{"formula": "(101)-oriented alpha-cristobalite SiO2 with 4.9 Q3 Si-OH surface sites per nm²", "case": "band of the antisymmetric Hf-O stretch of OH bonded to Hf (one mode per cell) at the reacting site before the step Hf-O-H* + Zr(NMe2)4 → Hf-O-Zr(NMe2)3* + HNMe2 (earlier: HfCl4 binds at O-H and loses Cl as HCl, then H2O replaces the grafted group's Cl with OH, releasing HCl (three times)), 1.6 nm² per periodic cell", "xc": "r2SCAN+rVV10", "remark": "not checked against measurements; less sure, as it couples to atoms that were held", "infrared intensity per cell for polarization perpendicular to the surface [km/mol]": 0.8}